Calculated properties

TiCCl4F4 [P-1, no. 2] was studied in r2SCAN, where its net magnetic moment equals 0.00 μB/atom.

NaFe2OsO6 [R3, no. 146] was studied in r2SCAN, where its net magnetic moment equals 0.70 μB/atom.